First-principles data

Formula	Space group	Method	Remark	Result
Zn2ZrS4	Pm, No. 6	r²SCAN+rVV10	-	density 3.96 g/cc; energy relative to competing phases 25 meV/atom; E_coh 4.39 eV/atom
T′-La2CuO4	I4/mmm, No. 139	HSE06	-	theoretical band gap E_g 2.2 eV
CuFeRh2O5	P63/mmc, No. 194	r²SCAN+U	the magnetic order is undecided	largest site-resolved magnetic moment 3.67 μB; magnetization 0.00 T
YAuRu2O6	P4/nbm, No. 125	r2SCAN	-	volume 12 Å^3/atom